Q: What does r2SCAN+U give for FeGeO3 clinopyroxene [C2/c]?
A: The formation energy is -1.77 eV/atom.

Task: estimate the DFT-HSE06 result for Mg4VO5 [I4/m, no. 87].
Answer: formation energy -2.73 eV/atom